DFT results

Task: estimate the r²SCAN result for rock-salt silver chloride (#225).
Answer: magnetic moment per atom 0.00 Bohr magnetons per atom

Q: What does r²SCAN give for Eu$_3$Lu$_3$O$_2$N$_4$ (#123) (remark: the magnetic order is undecided)?
A: The magnetic moment per atom is 0.00 Bohr magnetons per atom.

Task: estimate the r²SCAN result for RbCuF3 (Pbam).
Answer: magnetic moment per atom 0.00 Bohr magnetons per atom

Q: What does r²SCAN give for CaNi$_4$In (#216) (remark: the magnetic order is undecided)?
A: The magnetic moment per atom is 0.10 Bohr magnetons per atom.

Task: estimate the r²SCAN result for K$_3$Cu$_3$Si$_2$O$_7$ (#155).
Answer: magnetic moment per atom 0.00 Bohr magnetons per atom

Q: What does r2SCAN+D4 give for trichloroisocyanuric acid (#1)?
A: The magnetic moment per atom is 0.00 Bohr magnetons per atom.

Task: estimate the rev-vdW-DF2 result for TlBiO$_2$ (#99).
Answer: magnetic moment per atom 0.00 Bohr magnetons per atom

Task: estimate the GGA-PBE result for Li7ZnSi (P3m1).
Answer: magnetic moment per atom 0.00 Bohr magnetons per atom

Q: What does r²SCAN give for NaLaHg$_2$F$_8$ (#97)?
A: The magnetic moment per atom is 0.00 Bohr magnetons per atom.

Task: estimate the r2SCAN+rVV10 result for V$_2$OF$_5$ (#103).
Answer: magnetic moment per atom 0.12 Bohr magnetons per atom

Q: What does r²SCAN give for L12 NbCo$_3$ (#221)?
A: The magnetic moment per atom is 0.45 Bohr magnetons per atom.
Experimentally, NbCo3 (C15, Fd-3m) has a saturation moment per atom of 0.128 μB.

Q: What does r2SCAN+D4 give for SiCH5Br (Cmc21)?
A: The magnetic moment per atom is 0.00 Bohr magnetons per atom.

Q: What does r2SCAN+U give for La$_2$NiFeO$_6$ (#12) (remark: the magnetic order is undecided)?
A: The magnetic moment per atom is 0.60 Bohr magnetons per atom.

Q: What does GGA-PBE give for MgMn$_2$Pt$_4$Sn (#65)?
A: The magnetic moment per atom is 0.00 Bohr magnetons per atom.

Q: What does r2SCAN+rVV10 give for Hf$_3$TaAs$_2$Te$_3$ (#160)?
A: The magnetic moment per atom is 0.00 Bohr magnetons per atom.

Q: What does r2SCAN+rVV10 give for Zn$_3$SiAs$_2$Te$_2$ (#115)?
A: The magnetic moment per atom is 0.00 Bohr magnetons per atom.

Q: What does GGA-PBE give for BeH$_2$B$_2$O$_5$ (#4)?
A: The magnetic moment per atom is 0.00 Bohr magnetons per atom.

Task: estimate the r²SCAN result for La6UO12 (R-3).
Answer: magnetic moment per atom 0.00 Bohr magnetons per atom

Q: What does r2SCAN+U give for Sr5La2Mn2O10 (Pm)?
A: The magnetic moment per atom is 0.00 Bohr magnetons per atom.

Q: What does r2SCAN+rVV10 give for AcZnNS (#186)?
A: The magnetic moment per atom is 0.00 Bohr magnetons per atom.

Task: estimate the rev-vdW-DF2 result for zirconium silicon telluride (#129).
Answer: magnetic moment per atom 0.00 Bohr magnetons per atom

Q: What does r2SCAN+rVV10 give for Rb$_3$LiBe$_4$As$_4$ (#8)?
A: The magnetic moment per atom is 0.00 Bohr magnetons per atom.

Q: What does r²SCAN give for Al$_3$BC (#160)?
A: The magnetic moment per atom is 0.00 Bohr magnetons per atom.

Q: What does r²SCAN give for Na$_2$CdS$_2$ (#2)?
A: The magnetic moment per atom is 0.00 Bohr magnetons per atom.

Task: estimate the r²SCAN result for Ni$_5$Pd$_6$S$_2$ (#119) (remark: the magnetic order is undecided).
Answer: magnetic moment per atom 0.17 Bohr magnetons per atom

Q: What does r²SCAN give for Ta$_3$N$_2$ (#193)?
A: The magnetic moment per atom is 0.00 Bohr magnetons per atom.

Q: What does r²SCAN give for CsYZn$_3$Te$_5$ (#160)?
A: The magnetic moment per atom is 0.00 Bohr magnetons per atom.

Q: What does r²SCAN give for LiVO$_2$ (#8)?
A: The magnetic moment per atom is 0.00 Bohr magnetons per atom.

Task: estimate the r²SCAN result for KWF$_4$ (#71).
Answer: magnetic moment per atom 0.00 Bohr magnetons per atom

Task: estimate the r2SCAN+rVV10 result for RbCuBr$_4$ (#15).
Answer: magnetic moment per atom 0.00 Bohr magnetons per atom

Q: What does r2SCAN+rVV10 give for AgRuF6 (R-3)?
A: The magnetic moment per atom is 0.00 Bohr magnetons per atom.

Q: What does r²SCAN give for Lu$_2$Rh$_3$Ge (#194)?
A: The magnetic moment per atom is 0.00 Bohr magnetons per atom.